Simulation summary

cubic Pb2FeNbO6 in Fm-3m, cubic by r2SCAN+SOC (remark: not the ground state) → magnetization M 0.50 μB/atom
orthorhombic TaCoSe5 in Cmcm, orthorhombic, in the unit cell of TaCoTe5 by LDA → magnetization M 0.20 μB/atom
rhombohedral TlCrF6 in R-3, rhombohedral, +1.5% biaxial (0001) strain at constant perpendicular cell length by LDA → magnetization M 0.38 μB/atom
tetragonal Sc4RuCo in P4/mmm, tetragonal, +1.5% biaxial strain parallel to (001) by PBEsol+SOC → magnetization M 0.11 μB/atom